| compound | case | method | remark | result |
|---|---|---|---|---|
| Ni in place of one Mo atom in the top plane of the stepped Mo(321) surface | - | RPBE on rescaled rev-vdW-DF2 geometries | the same calculation in rev-vdW-DF2 missed its lab check on pure metals | substitution energy (Ni taken from ferromagnetic solid Ni, Mo returned to solid Mo) -0.43 eV; segregation energy (from the like site 4.0 Å deep, negative if this site is favored) -1.23 eV |
| Ta in place of one Si atom 0.6 Å below the Si-terminated hexagonal MoSi2(10-11) surface | - | RPBE on rescaled rev-vdW-DF2 geometries | the same calculation in rev-vdW-DF2 missed its lab check on pure metals | substitution energy (Ta taken from solid Ta, Si returned to solid Si) 0.98 eV; segregation energy (from the like site 4.5 Å deep, negative if this site is favored) -0.72 eV |
| Si-terminated Mo$_3$Si(110) with one Si atom in the surface plane replaced by S | - | rev-vdW-DF2 | this method missed its lab check on pure metals | substitution energy (S taken from gaseous H2S minus H2, Si returned to solid Si) -1.07 eV; segregation energy (from the like site 3.2 Å deep, negative if this site is favored) -3.13 eV |
| one copper atom incorporated on the silicon sublattice of CoSi$_2$ at 1.9 Å below the Co/Si-terminated (110) face | - | r2SCAN+rVV10 on rescaled rev-vdW-DF2 geometries | the same calculation in rev-vdW-DF2 missed its lab check on pure metals | substitution energy (Cu taken from solid Cu, Si returned to solid Si) 1.82 eV; segregation energy (from the like site 3.8 Å deep, negative if this site is favored) 0.18 eV |
| Cl in place of one N atom 4.3 Å below the TiN(100) surface | - | RPBE on rescaled rev-vdW-DF2 geometries | the same calculation in rev-vdW-DF2 missed its lab check on pure metals | substitution energy (Cl taken from gaseous HCl minus ½ H2, N returned to gaseous NH3 minus 3/2 H2) 4.41 eV |
| Al-terminated RuAl(100) with one Al atom in the surface plane replaced by Cl | - | BEEF-vdW on rescaled rev-vdW-DF2 geometries | the same calculation in rev-vdW-DF2 missed its lab check on pure metals; metastable, as the impurity lies over 1 eV lower away from the site | substitution energy (Cl taken from gaseous HCl minus ½ H2, Al returned to solid Al) 2.41 eV; segregation energy (from the like site 5.8 Å deep, negative if this site is favored) -2.75 eV |
| one bromine atom incorporated on the silicon sublattice of NiSi at 5.0 Å below the Ni/Si-terminated (010) face | indexed with b < a < c | BEEF-vdW on rescaled rev-vdW-DF2 geometries | the same calculation in rev-vdW-DF2 missed its lab check on pure metals | substitution energy (Br taken from gaseous HBr minus ½ H2, Si returned to solid Si) 3.40 eV |
| Cu in place of one Al atom 4.7 Å below the Al(111) surface | - | RPBE on rescaled rev-vdW-DF2 geometries | the same calculation in rev-vdW-DF2 missed its lab check on pure metals | substitution energy (Cu taken from solid Cu, Al returned to solid Al) -0.11 eV |
| Br in place of one Rh atom 4.3 Å below the Rh(111) surface | - | RPBE on rescaled rev-vdW-DF2 geometries | the same calculation in rev-vdW-DF2 missed its lab check on pure metals | substitution energy (Br taken from gaseous HBr minus ½ H2, Rh returned to solid Rh) 3.67 eV |
| substitutional Ru at the Ta site 4.0 Å below the Al-terminated Al$_3$Ta(110) surface | - | BEEF-vdW on rescaled rev-vdW-DF2 geometries | the same calculation in rev-vdW-DF2 missed its lab check on pure metals | substitution energy (Ru taken from solid Ru, Ta returned to solid Ta) -0.07 eV |
| Ga in place of one Al atom in the top plane of the Al/Ni-terminated NiAl(110) surface | - | r2SCAN+rVV10 on rescaled rev-vdW-DF2 geometries | the same calculation in rev-vdW-DF2 missed its lab check on pure metals | substitution energy (Ga taken from gaseous GaH3 minus 3/2 H2, Al returned to solid Al) -1.34 eV; segregation energy (from the like site 4.2 Å deep, negative if this site is favored) -0.35 eV |
| P substituting for one Si atom at a depth of 0.5 Å in Si/Ti-terminated C54-TiSi$_2$(131) | a < b < c setting | r2SCAN+rVV10 on rescaled rev-vdW-DF2 geometries | the same calculation in rev-vdW-DF2 missed its lab check on pure metals | substitution energy (P taken from gaseous PH3 minus 3/2 H2, Si returned to solid Si) -0.78 eV; segregation energy (from the like site 4.6 Å deep, negative if this site is favored) -0.13 eV |
| Rh in place of one Ir atom in the top plane of the Ir(111) surface | - | BEEF-vdW on rescaled rev-vdW-DF2 geometries | the same calculation in rev-vdW-DF2 missed its lab check on pure metals | substitution energy (Rh taken from solid Rh, Ir returned to solid Ir) -0.15 eV; segregation energy (from the like site 4.4 Å deep, negative if this site is favored) -0.07 eV |
| Al filling a single Ni vacancy 3.8 Å beneath the δ-Ni$_2$Si(100) surface with Ni termination | cell edges b₀ < a₀ < c₀, Al sits off the site in the optimized structure | rev-vdW-DF2 | this method missed its lab check on pure metals; the clean slab may be magnetic; a host atom moved far off its site | substitution energy (Al taken from solid Al, Ni returned to ferromagnetic solid Ni) 0.64 eV |
| single Cu_Si defect 1.9 Å beneath the Si-terminated TaSi$_2$(10$\bar{1}$2) surface | - | r2SCAN+rVV10 on rescaled rev-vdW-DF2 geometries | the same calculation in rev-vdW-DF2 missed its lab check on pure metals | substitution energy (Cu taken from solid Cu, Si returned to solid Si) 1.48 eV; segregation energy (from the like site 4.2 Å deep, negative if this site is favored) 0.11 eV |
| Cu in place of one Si atom in the top plane of the Si-terminated MnP-type RhSi(011) surface | indexed with b < a < c | rev-vdW-DF2 | this method missed its lab check on pure metals | substitution energy (Cu taken from solid Cu, Si returned to solid Si) 1.81 eV; segregation energy (from the like site 4.2 Å deep, negative if this site is favored) -0.63 eV |